Simulation summary

Compound; Space group; Theory; Remark; ΔH_f [eV/atom]
Ga4SeSTe4; Cm; DFT (LDA); doubtful: it includes the strain energy of another functional's geometry; -0.36
WFeIr2; #139; DFT-r2SCAN; doubtful: it includes the strain energy of another functional's geometry; -0.24
Sc2N; #186; DFT-HSE06; doubtful: it includes the strain energy of another functional's geometry; -1.36
HAlTeO5; #15; DFT-PBEsol; -; -1.56
LaFe2AlO6; #44; DFT-PBEsol; doubtful; -2.16
TaCu2Zn3; #123; DFT-HSE06; doubtful: it includes the strain energy of another functional's geometry; -0.07
ordered Ta0.625Nb0.375W; #35; PET-OMAD-S (machine-learned potential); -; -0.04
TaRuCu2; #139; DFT-PBEsol; -; -0.10
Fe3Co2Ni; #156; DFT-r2SCAN; "not the ground state; doubtful"; 0.03
Pb6SSe3Te2; #12; DFT-r2SCAN; -; -0.60
Pt6Zn2PbSb3; #6; DFT-PBEsol; -; -0.37
Pb2TiSnO6; P4/mmm; DFT-r2SCAN; -; -2.07
Au5Zn4Al; #123; DFT-HSE06; doubtful: it includes the strain energy of another functional's geometry; -0.26
Sr2CaP4; #43; SCAN; doubtful: it includes the strain energy of another functional's geometry; -1.11
In2Ga4Te5Se; #8; DFT (LDA); doubtful: it includes the strain energy of another functional's geometry; -0.32
Sn3P4; #166; PET-MAD-S 1.6 (machine-learned potential); -; 0.04